At the DFT-r2SCAN level, a Ga atom (bonded to 4 O; 2.83 Å from the defect) at interstitial H (charge +1; as a hydroxyl; nearest metals Ga at 2.5 Å, Ga at 2.5 Å, Ga at 2.7 Å, Ga at 2.7 Å and Ga at 2.8 Å) in amorphous In-Ga-Zn oxide (In:Ga:Zn = 1:4:1) (remark: not checked against measurements; a learned potential made the glass; without the cell's charged background, about 0.2 eV higher per unit of positive charge; with the core hole its sign may differ) shows an initial-state Ga 1s binding energy relative to the average for gallium in the defect-free film of 0.33 eV and a defect-induced initial-state shift in the Ga 1s binding energy of the same atom of 0.13 eV.
At the DFT-r2SCAN level, a Ga atom (neighbours O at 1.82, 1.83, 1.87 and 1.89 Å; nearest metal Ga at 2.97 Å) in amorphous InGaZnO4 (defect-free, quenched sample 4) (remark: not checked against measurements; a learned potential made the glass) shows an initial-state Ga 1s binding energy relative to the average for gallium in the defect-free film of -0.10 eV.